GeO4Ti (Cmmm, no. 65) was studied in rigid-ion Morse (force field), where its atomic volume equals 10 Å^3/atom.
Within SevenNet-0 (machine-learned potential), YSc2AlN4 (Pmmm) (remark: without LO-TO splitting) is found to have a maximum zone-center phonon frequency (no LO-TO splitting) of 656 cm⁻¹.
Sn2YZn (I4/mmm, no. 139) was studied in PBEsol, where its atomic volume equals 22 Å^3/atom.
ordered BaZn0.5Cd1.5O3 (C2, no. 5) was studied in PBEsol (remark: doubtful: the cell and its end members may not have kept one structure), where its excess enthalpy over a mechanical mixture of Immm BaZn2O3 and Immm BaCd2O3 equals 13.90 meV atom⁻¹.
Hg5Se2Te4Zn (Cm, no. 8) (P = 2 GPa) was studied in PET-OMat-S+D3(BJ) (machine-learned potential), where its atomic volume equals 31 Å^3/atom.
Within r2SCAN, Ca2N2Ru (I4/mmm, no. 139) is found to have an atomic volume of 16 Å^3/atom.
Al2IrNb (P4/mmm, no. 123) was studied in HSE06, where its calculated energy band gap equals 0.0 eV.
Cl2ILi (P63/mmc, no. 194) was studied in PBEsol, where its lowest q = 0 optical phonon frequency ν_opt (minus sign if imaginary) equals -29.23 cm⁻¹.
Within PET-MAD-S 1.6 (machine-learned potential), MoNbW2 (P4/mmm, no. 123) is found to have an atomic volume of 16 Å^3/atom.
Sr2Ag2PAs (P-6m2) was studied in optB86b-vdW, where its atomic volume equals 24 Å^3/atom.
ordered Zr0.25Ti0.75AgIn (P-43m, no. 215) was studied in PET-MAD-S 1.6 (machine-learned potential), where its G_Hill equals 25.74 GPa, its Hill-averaged Young's modulus equals 70.27 GPa, its maximum phonon frequency at Γ (simulation cell) equals 216.2 cm⁻¹, its excess enthalpy over a mechanical mixture of F-43m ZrAgIn and F-43m TiAgIn equals 8.120 meV atom⁻¹, its polycrystalline Poisson's ratio ν (Hill average) equals 0.365 and its polycrystalline P-wave velocity equals 4.089 km/s.
Within EAM (force field), AgCu4 (C2/m, no. 12) is found to have an atomic volume of 13 Å^3/atom.
Within PBEsol, Al6CaCu (P4/mmm, no. 123) is found to have a ΔHf of -0.2 eV per atom.
Within HISS, AgCu2Pd3 (P-3m1, no. 164) is found to have an atomic volume of 15 Å^3/atom.
Within PBEsol, Ag3GaLa (Cm, no. 8) is found to have an electrical resistivity at 300 K of 50 μΩ-cm.
Within r2SCAN, As4BeMgPb2 (I-4, no. 82) is found to have a ρ of 5.937 g/cm³, an average nearest-neighbor distance of 2.432 Å, a unit-cell edge length a of 5.885 Å, a c of 12.07 Å and an average Pb-site bond length (4 nearest neighbors) of 2.727 Å.
Within MEAM (force field), FeNb5 (P4/mmm, no. 123) ((001)-plane biaxial strain: +1.6%) is found to have a strain energy of 5.379 meV atom⁻¹ and a half-trace of the in-plane stress tensor (compression negative) of 3.121 GPa.
Within HSE06, Ag2BaS2Se2Si (Fmm2, no. 42) is found to have a maximum phonon frequency at Γ (simulation cell) of 525.9 cm⁻¹.
SrAuSn3 (I4mm) was studied in LDA, where its atomic volume equals 26 Å^3/atom.
Ag2GeS4Sr (I222, no. 23) was studied in PBEsol, where its ΔHf equals -0.8 eV per atom.
Within PBEsol, Mg2N2Zn (I4/mmm, no. 139) (+2% [100] uniaxial strain) (remark: without LO-TO splitting) is found to have a maximum zone-center phonon frequency (no LO-TO splitting) of 726 cm⁻¹.
fcc vanadium was studied in r2SCAN, where its ρ equals 6.147 g/cm³, its average nearest-neighbor distance equals 2.690 Å, its unit-cell edge length a equals 3.804 Å and its minimum V–neighbor distance d_min equals 2.690 Å. Measurements on V (bcc, Im-3m) find a density of 6.09 g/cm³ (293 K).
Cu3Nb (P4/nmm, no. 129) was studied in PBEsol, where its atomic volume equals 13 Å^3/atom.
COZr2 (R-3m, no. 166) (+0.5% [0001] uniaxial strain) was studied in HISS+SOC, where its density of states within about 0.2 eV of the Fermi energy equals 0.213 states/eV per atom, its ⟨vF⟩ equals 7.749 10⁵ m/s, its strain energy equals 0.320 meV atom⁻¹ and its uniaxial stress (tension positive) equals 1.633 GPa.